Computed values

ilmenite-type zinc metagermanate (space group R-3)
functional: r²SCAN+D3(BJ)
formation enthalpy: -1.79 eV/atom

tetragonal Zr5Ti4Ir4 (space group I4/m)
functional: DFT (PBEsol)
density of electronic states g(E) within roughly 0.4 eV on either side of the Fermi level: 1.019 states/eV per atom
arithmetic mean of the Voigt and Reuss shear moduli: 42.44 GPa
modulus of elasticity (Hill average): 116.9 GPa
elastic modulus C11: 196.4 GPa
elastic modulus C12: 143.6 GPa
elastic modulus C13: 134.6 GPa